Computed values

F at an O vacancy near the interface of SiO2 with the polar faces of 4H-SiC, a-SiO2, 0.7 Å from interface 2 with the C-terminated (000-1) face of 4H-SiC by HSE06 (remark: one site in one model; its depth differs with its charge; this method missed its lab check) => isotropic C-13 hyperfine parameter of the atom with the largest spin population, charge 0 98.6 MHz